We ran r2SCAN with independent particles and HSE06's gap, at long wavelengths on tetragonal AgIn2SbTe2 (No. 119) and found that its static birefringence Δn (IPA) is 0.035 and its static refractive index in the independent-particle approximation is 3.23.
We ran r2SCAN+U with independent particles and r2SCAN+U's gap, at long wavelengths on CuCr2O4 (I41/amd) and found that its static birefringence Δn (IPA) is 0.127 and its static refractive index in the independent-particle approximation is 2.83.